Simulation summary

Task: estimate the GW (G0W0@PBE) result for YAlN2 (P4/mmm).
Answer: calculated electronic band gap 0.83 eV